Compound & Functional & Result \\
\hline
gallium selenide (0001) (P-6m2) grown on barium orthovanadate (0001) (R-3m) & r2SCAN+rVV10 with HSE06 band edges & VBO (GaSe − Ba3V2O8) 0.327 eV; CBO (GaSe − Ba3V2O8) -3.23 eV \\
copper indium diselenide (110) (I-42d) grown on germanium nitride (10-10) (P31c) & r2SCAN+rVV10 with HSE06 band edges & VBO (CuInSe2 − Ge3N4) 0.616 eV; CBO (CuInSe2 − Ge3N4) -2.47 eV \\
zinc fluoride (101) (P42/mnm) grown on magnesium antimonide (10-11) (P-3m1) & r2SCAN+rVV10 with HSE06 band edges & VBO (ZnF2 − Mg3Sb2) -5.05 eV; CBO (ZnF2 − Mg3Sb2) 0.588 eV \\
P-4m2 AlInAs2(100) [zincblende (110)] on Cmcm NaAlF4(010) & r2SCAN+rVV10 with HSE06 band edges & VBO (AlInAs2 − NaAlF4) 4.54 eV; CBO (AlInAs2 − NaAlF4) -3.36 eV \\
lutetium niobate (010) (C2/c) grown on cesium oxide (0001) (R-3m) & r2SCAN+rVV10 with HSE06 band edges & VBO (LuNbO4 − Cs2O) -4.24 eV; CBO (LuNbO4 − Cs2O) -1.31 eV \\
Mg2NF(001) (I41/amd) grown on ScPtSb(100) (F-43m) & r2SCAN+rVV10 with HSE06 band edges & VBO (Mg2NF − ScPtSb) -2.05 eV; CBO (Mg2NF − ScPtSb) 0.844 eV \\
R-3m RbLaO2(10-14) on P42/nmc HfO2(100), fit 2 & r2SCAN+rVV10 with HSE06 band edges & VBO (RbLaO2 − HfO2) -0.122 eV; CBO (RbLaO2 − HfO2) -1.68 eV \\
Fm-3m CaS(100) on I4/mmm La2O2Te(102) & r2SCAN+rVV10 with HSE06 band edges & VBO (CaS − La2O2Te) -1.39 eV; CBO (CaS − La2O2Te) -0.609 eV \\
silicon triboride (110) (Imma) grown on AlGaAs2(100) (P-4m2) [zincblende (110)] & r2SCAN+rVV10 with HSE06 band edges & VBO (SiB3 − AlGaAs2) -0.667 eV; CBO (SiB3 − AlGaAs2) -0.228 eV \\
P4/nmm BaZrN2(001) on F-43m GaP(110) & r2SCAN+rVV10 with HSE06 band edges & VBO (BaZrN2 − GaP) 1.23 eV; CBO (BaZrN2 − GaP) 0.999 eV \\
magnesium chloride (0001) (P-3m1) grown on gallium arsenide (110) (F-43m) & r2SCAN+rVV10 with HSE06 band edges & VBO (MgCl2 − GaAs) -3.83 eV; CBO (MgCl2 − GaAs) 1.87 eV \\
titanium dioxide (112) (I41/amd) grown on Cu3VS4(100) (P-43m) & r2SCAN+rVV10 with HSE06 band edges & VBO (TiO2 − Cu3VS4) -2.61 eV; CBO (TiO2 − Cu3VS4) -1.02 eV \\
beryllium oxide (11-20) (P63mc) grown on cadmium selenide (10-10) (P63mc) & r2SCAN+rVV10 with HSE06 band edges & VBO (BeO − CdSe) -2.71 eV; CBO (BeO − CdSe) 5.43 eV \\
P-3m1 BaMg2P2(0001) on P63mc CdS(11-20), fit 2 & r2SCAN+rVV10 with HSE06 band edges & VBO (BaMg2P2 − CdS) 0.793 eV; CBO (BaMg2P2 − CdS) 0.358 eV \\
Pnnm CaCl2(110) on P-4m2 InGaSb2(112) [zincblende (110)] & r2SCAN+rVV10 with HSE06 band edges & VBO (CaCl2 − InGaSb2) -3.94 eV; CBO (CaCl2 − InGaSb2) 2.99 eV \\
RbLaO2(10-14) (R-3m) grown on lanthanum oxyfluoride (100) (P4/nmm), lattice match 2 & r2SCAN+rVV10 with HSE06 band edges & VBO (RbLaO2 − LaOF) 0.307 eV; CBO (RbLaO2 − LaOF) -1.34 eV \\